Simulation summary

Ni4Al(115) slab (P4/mmm), slab: large; r2SCAN meta-GGA; r²SCAN adsorption energy of H: -0.87 eV; r²SCAN adsorption energy of S: -2.15 eV; hydrogen adsorption energy minus sulfur adsorption energy with the r2SCAN meta-GGA functional: 1.28 eV